Q: What does hybrid DFT (HSE06) give for a neutral niobium vacancy (VNb) (site 3 of 3) in trigonal W2Nb3TaC3 (space group P3m1) (supercell size: 36 atoms)?
A: The D(E) averaged from about 0.4 eV below to about 0.4 eV above EF is 0.359 states/eV per atom.

Task: estimate the DFT (r2SCAN) result for a magnesium-on-iron substitution (MgFe) (site 1 of 3) in rhombohedral GaFe (space group R-3m) (substituted fraction x = 1/13).
Answer: D(E) averaged from about 0.4 eV below to about 0.4 eV above EF 0.447 states/eV per atom, electron spin polarization in an energy window around EF -50.74 %, M_tot per cell 27.36 μB and largest local spin magnetic moment μ_spin 2.592 μB